Computed values

With r²SCAN+rVV10, we obtain for an isolated slab with 5 metal-atom layers built from bulk P42/nmc ZrO2 in the (101) orientation (indexed on a 3.6 × 3.6 × 5.2 Å cell, with 1 NH3 taken up on each face per 45 Å² cell) (remark: not checked against measurements) a surface stress along the 7.19 Å cell edge (tensile positive) of 3.43 N/m, a surface stress perpendicular to the 7.19 Å cell edge (tensile positive) of 2.96 N/m and a shear surface stress along the 7.19 Å cell edge (absolute value) of 1.62 N/m.